DFT results

4H-CSi [P6_3mc], Ge–Mg defect pair (GeSi–MgSi), first defect on the hexagonal (h) and second on the cubic (k) Si site, net magnetic moment 2 μB when the charge is 0 and 1 μB when it is -1; HSE06 + one-dimensional multiphonon theory (remark: the pair isn't bound at some charges; the carrier changes its orbital on the way; from an extrapolated curve; such values missed their lab check badly, and real capture can be far faster); hole-capture cross section of the -1 charge state at 300 K, direct multiphonon process: 2e-14 cm²; hole-capture cross section of the -1 charge state at 150 K, direct multiphonon process: 3.5e-14 cm²; hole-capture cross section of the -1 charge state at 450 K, direct multiphonon process: 1.6e-14 cm²; nonradiative hole capture coefficient at 300 K, direct multiphonon emission, for a centre initially in charge state -1: 1.8e-07 cm³/s; thermal activation energy of σ_p near 300 K, hole capture by the defect in charge state -1: -0.02 eV